DFT results

| Formula | Symmetry | Theory | Result |
|---|---|---|---|
| MgZn₂O₃ | Cmc2₁, #36 | r2SCAN+rVV10 | bulk modulus 144 GPa |
| LiMg₂AgAs₂ | I4̄2d, #122 | r2SCAN+rVV10 | formation energy per atom -0.63 eV/atom |
| Hf₅CN₄ | R3̄m, #166 | r2SCAN meta-GGA | average volume per atom 11.8 Å^3/atom |
| CoTi3TaO10 | P-1 | r2SCAN+U | magnetic moment per atom 0.00 μB per atom |